Simulation summary

formula	space group	functional	frequency of the lowest Γ-point optical mode (negative values denote imaginary frequencies) [cm-1]
Ni2InSb	#31	SevenNet-0 (machine-learned potential)	49.87
BiSbSe2Te	#160	PBE+D3(BJ)	50.21